According to r2SCAN+rVV10 shifted to the HSE06 gap, CsInNpBr6 (P312) has a long-wavelength index of refraction of 1.91, a high-frequency dielectric constant of 3.63, a refractive index at 589 nm of 1.28, a Δn (long-wavelength limit) of 0.145, an optical anisotropy Δn (589 nm) of 0.975 and a photon energy hν at the 1 per micron onset of direct absorption of 1.89 eV.
At the r2SCAN+rVV10 shifted to the HSE06 gap level, S₈Tl₃Tm₃U (No. 166) shows a long-wavelength index of refraction of 2.39, a high-frequency dielectric constant of 5.73, a refractive index at 589 nm of 2.65, a Δn (long-wavelength limit) of 0.012, an optical anisotropy Δn (589 nm) of 0.261 and a photon energy hν at the 1 per micron onset of direct absorption of 2.10 eV.
According to r2SCAN+rVV10 shifted to the HSE06 gap, AuBiNa₂ (No. 63) has a long-wavelength index of refraction of 4.32, a high-frequency dielectric constant of 18.6, a refractive index at 589 nm of 3.25, a Δn (long-wavelength limit) of 2.142, an optical anisotropy Δn (589 nm) of 1.137 and a photon energy hν at the 1 per micron onset of direct absorption of 0.82 eV.
At the r2SCAN shifted to the HSE06 gap level, CrKMnSe₃ (No. 11) shows a long-wavelength index of refraction of 2.56, a high-frequency dielectric constant of 6.55, a refractive index at 589 nm of 3.03, a Δn (long-wavelength limit) of 0.353, an optical anisotropy Δn (589 nm) of 0.779 and a photon energy hν at the 1 per micron onset of direct absorption of 2.14 eV.
At the r2SCAN shifted to the HSE06 gap level, AuInS2 (P63/mmc) shows a long-wavelength index of refraction of 2.57, a high-frequency dielectric constant of 6.59, a refractive index at 589 nm of 2.76, a Δn (long-wavelength limit) of 0.336, an optical anisotropy Δn (589 nm) of 0.358 and a photon energy hν at the 1 per micron onset of direct absorption of 2.74 eV.
At the r2SCAN+rVV10 shifted to the HSE06 gap level, C6H16B10 (P-1) shows a long-wavelength index of refraction of 1.76, a high-frequency dielectric constant of 3.08, a refractive index at 589 nm of 1.78, a Δn (long-wavelength limit) of 0.085, an optical anisotropy Δn (589 nm) of 0.096 and an Abbe's number of 42.
According to r2SCAN shifted to the HSE06 gap+SOC, I₆K₂Zr (No. 148) has a long-wavelength index of refraction of 2.13, a high-frequency dielectric constant of 4.55, a refractive index at 589 nm of 2.37, a Δn (long-wavelength limit) of 0.023, an optical anisotropy Δn (589 nm) of 0.073 and a photon energy hν at the 1 per micron onset of direct absorption of 2.49 eV.
According to r2SCAN+U shifted to the HSE06 gap, NiO₉P₃ (No. 2) has a long-wavelength index of refraction of 1.87, a high-frequency dielectric constant of 3.51, a refractive index at 589 nm of 1.31, a Δn (long-wavelength limit) of 0.475, an optical anisotropy Δn (589 nm) of 0.675 and a photon energy hν at the 1 per micron onset of direct absorption of 1.45 eV.
At the r2SCAN+U shifted to the HSE06 gap level, F₆MnNaRb₂ (No. 139) shows a long-wavelength index of refraction of 1.48, a high-frequency dielectric constant of 2.18, a refractive index at 589 nm of 1.49, a Δn (long-wavelength limit) of 0.050, an optical anisotropy Δn (589 nm) of 0.053 and an Abbe's number of 61.
According to r2SCAN shifted to the HSE06 gap, Al₃O₆Y (No. 15) has a long-wavelength index of refraction of 1.76, a high-frequency dielectric constant of 3.09, a refractive index at 589 nm of 1.78, a Δn (long-wavelength limit) of 0.041, an optical anisotropy Δn (589 nm) of 0.043 and an Abbe's number of 62.
According to r2SCAN shifted to the HSE06 gap+SOC, Cl₂Cs₂N₂O₆Pb (No. 141) has a long-wavelength index of refraction of 1.81, a high-frequency dielectric constant of 3.26, a refractive index at 589 nm of 1.87, a Δn (long-wavelength limit) of 0.043, an optical anisotropy Δn (589 nm) of 0.076 and an Abbe's number of 16.
According to r2SCAN+rVV10 shifted to the HSE06 gap, ClH₄N (No. 186) has a long-wavelength index of refraction of 1.40, a high-frequency dielectric constant of 1.96, a refractive index at 589 nm of 1.41, a Δn (long-wavelength limit) of 0.004, an optical anisotropy Δn (589 nm) of 0.004 and an Abbe's number of 49. Measurements on ClH4N (CsCl type, Pm-3m) find an electronic permittivity of 2.62. Measurements on ClH4N (cubic, Pm-3m) find a refractive index of 1.6426 (single crystal, at 589.3 nm, 298 K).
At the r2SCAN+rVV10 shifted to the HSE06 gap level, AlTe (No. 42) shows a long-wavelength index of refraction of 2.72, a high-frequency dielectric constant of 7.42, a refractive index at 589 nm of 3.01, a Δn (long-wavelength limit) of 0.189, an optical anisotropy Δn (589 nm) of 0.219 and a photon energy hν at the 1 per micron onset of direct absorption of 2.74 eV.
According to r2SCAN shifted to the HSE06 gap+SOC, C6H8Cl2O4Pb2 (P21/c) has a long-wavelength index of refraction of 1.95, a high-frequency dielectric constant of 3.82, a refractive index at 589 nm of 2.01, a Δn (long-wavelength limit) of 0.163, an optical anisotropy Δn (589 nm) of 0.184 and an Abbe's number of 23.
According to r2SCAN shifted to the HSE06 gap, Cu₃ScSe₃ (No. 148) has a long-wavelength index of refraction of 3.19, a high-frequency dielectric constant of 10.2, a refractive index at 589 nm of 3.93, a Δn (long-wavelength limit) of 0.236, an optical anisotropy Δn (589 nm) of 0.039 and a photon energy hν at the 1 per micron onset of direct absorption of 1.92 eV.
At the r2SCAN+U shifted to the HSE06 gap level, Al₂F₉Mo (No. 164) shows a long-wavelength index of refraction of 1.44, a high-frequency dielectric constant of 2.07, a refractive index at 589 nm of 1.45, a Δn (long-wavelength limit) of 0.008, an optical anisotropy Δn (589 nm) of 0.009 and an Abbe's number of 74.
According to r2SCAN+rVV10 shifted to the HSE06 gap, CaP₆Sr₈ (No. 148) has a long-wavelength index of refraction of 2.68, a high-frequency dielectric constant of 7.20, a refractive index at 589 nm of 3.49, a Δn (long-wavelength limit) of 0.076, an optical anisotropy Δn (589 nm) of 0.538 and a photon energy hν at the 1 per micron onset of direct absorption of 1.83 eV.
According to r2SCAN shifted to the HSE06 gap, Li₄Se₈Tb₃Tm (No. 166) has a long-wavelength index of refraction of 2.48, a high-frequency dielectric constant of 6.14, a refractive index at 589 nm of 2.65, a Δn (long-wavelength limit) of 0.111, an optical anisotropy Δn (589 nm) of 0.153 and a photon energy hν at the 1 per micron onset of direct absorption of 3.44 eV.
According to r2SCAN+rVV10 shifted to the HSE06 gap, C₂₀H₂₄CuN₁₈O₈ (No. 2) has a long-wavelength index of refraction of 1.67, a high-frequency dielectric constant of 2.77, a refractive index at 589 nm of 1.69, a Δn (long-wavelength limit) of 0.128, an optical anisotropy Δn (589 nm) of 0.136 and an Abbe's number of 45.
According to r2SCAN shifted to the HSE06 gap, AsF₄Tl (No. 5) has a long-wavelength index of refraction of 1.66, a high-frequency dielectric constant of 2.77, a refractive index at 589 nm of 1.69, a Δn (long-wavelength limit) of 0.083, an optical anisotropy Δn (589 nm) of 0.090 and an Abbe's number of 36.
At the r2SCAN shifted to the HSE06 gap level, Gd₅O₂₄Y₁₁ (No. 1) shows a long-wavelength index of refraction of 1.91, a high-frequency dielectric constant of 3.64, a refractive index at 589 nm of 1.94, a Δn (long-wavelength limit) of 0.000, an optical anisotropy Δn (589 nm) of 0.000 and an Abbe's number of 43.
At the r2SCAN shifted to the HSE06 gap level, AuCuF₈Na₂ (No. 2) shows a long-wavelength index of refraction of 1.58, a high-frequency dielectric constant of 2.51, a refractive index at 589 nm of 1.61, a Δn (long-wavelength limit) of 0.272, an optical anisotropy Δn (589 nm) of 0.304 and an Abbe's number of 26.
According to r2SCAN+rVV10 shifted to the HSE06 gap, Br₆Cd₂Mg (No. 12) has a long-wavelength index of refraction of 1.94, a high-frequency dielectric constant of 3.77, a refractive index at 589 nm of 1.99, a Δn (long-wavelength limit) of 0.036, an optical anisotropy Δn (589 nm) of 0.040 and an Abbe's number of 29.
At the r2SCAN+rVV10 shifted to the HSE06 gap level, Cs2LiGeBr5 (Cmc21) shows a long-wavelength index of refraction of 1.89, a high-frequency dielectric constant of 3.59, a refractive index at 589 nm of 1.96, a Δn (long-wavelength limit) of 0.059, an optical anisotropy Δn (589 nm) of 0.070 and an Abbe's number of 18.
According to r2SCAN+U shifted to the HSE06 gap, B₂FeO₄ (No. 2) has a long-wavelength index of refraction of 1.80, a high-frequency dielectric constant of 3.25, a refractive index at 589 nm of 1.82, a Δn (long-wavelength limit) of 0.011, an optical anisotropy Δn (589 nm) of 0.012 and an Abbe's number of 53.
According to r2SCAN+rVV10 shifted to the HSE06 gap, BaCaMgSb₂ (No. 36) has a long-wavelength index of refraction of 3.04, a high-frequency dielectric constant of 9.23, a refractive index at 589 nm of 4.08, a Δn (long-wavelength limit) of 0.089, an optical anisotropy Δn (589 nm) of 0.549 and a photon energy hν at the 1 per micron onset of direct absorption of 1.59 eV.
According to r2SCAN+U shifted to the HSE06 gap, BaO₁₅V₁₀ (No. 64) has a long-wavelength index of refraction of 2.53, a high-frequency dielectric constant of 6.38, a refractive index at 589 nm of 3.19, a Δn (long-wavelength limit) of 0.281, an optical anisotropy Δn (589 nm) of 0.753 and a photon energy hν at the 1 per micron onset of direct absorption of 1.87 eV.
According to r2SCAN shifted to the HSE06 gap, K₃NdO₇Si₂ (No. 193) has a long-wavelength index of refraction of 1.61, a high-frequency dielectric constant of 2.58, a refractive index at 589 nm of 1.62, a Δn (long-wavelength limit) of 0.003, an optical anisotropy Δn (589 nm) of 0.004 and an Abbe's number of 56.
According to r2SCAN+U shifted to the HSE06 gap, Cs₄F₁₀Mn₃ (No. 139) has a long-wavelength index of refraction of 1.56, a high-frequency dielectric constant of 2.45, a refractive index at 589 nm of 1.58, a Δn (long-wavelength limit) of 0.000, an optical anisotropy Δn (589 nm) of 0.000 and an Abbe's number of 73.
According to r2SCAN+rVV10 shifted to the HSE06 gap, BaCI₂N₂Sr (No. 8) has a long-wavelength index of refraction of 1.93, a high-frequency dielectric constant of 3.71, a refractive index at 589 nm of 1.98, a Δn (long-wavelength limit) of 0.224, an optical anisotropy Δn (589 nm) of 0.248 and an Abbe's number of 27.
According to r2SCAN shifted to the HSE06 gap, AuCrGeSe3 (Cmcm) has a long-wavelength index of refraction of 3.96, a high-frequency dielectric constant of 15.7, a refractive index at 589 nm of 4.81, a Δn (long-wavelength limit) of 0.499, an optical anisotropy Δn (589 nm) of 0.493 and a photon energy hν at the 1 per micron onset of direct absorption of 1.17 eV.
At the r2SCAN shifted to the HSE06 gap level, Ba₄CaO₁₅Zr₅ (No. 123) shows a long-wavelength index of refraction of 2.02, a high-frequency dielectric constant of 4.09, a refractive index at 589 nm of 2.06, a Δn (long-wavelength limit) of 0.001, an optical anisotropy Δn (589 nm) of 0.001 and an Abbe's number of 36.